Within r²SCAN, an O atom (bonded to 1 In, 1 Ga and 1 Zn; to 2 In, 1 Ga and 1 Zn without the defect; 2.92 Å from the defect) at an O vacancy holding one H (charge +1; as H on metal; the missing O was bonded to 3 In; nearest metals In at 1.9 Å, In at 2.1 Å, In at 2.1 Å, Zn at 3.2 Å and Zn at 3.4 Å) in InGaZnO4 (amorphous, low density, 4.75 g/cm³) (remark: such values missed their lab check; a learned potential made the glass) is found to have a quadrupole coupling C_Q of ¹⁷O of 4.22 MHz and a field-gradient asymmetry η of 0.83.